formula; case; method; remark; Bader charge of O with the core hole (hole charge included) [e]; change in adsorbate Bader electron population from the ground state to the core-hole state (overestimates electron transfer)
HfO₂ (amorphous, 6.7 surface OH per nm²); "O atom (bonded to Mo; accepting an H bond from O) of intact adsorbed MoO2Cl2, coverage 0.84 × 10¹⁴ cm⁻²"; r²SCAN on r²SCAN+rVV10 geometries; "one small patch, and a learned potential made the glass; less sure, as electrons probably drifted into a level that the hole pulls down"; -0.55; 0.32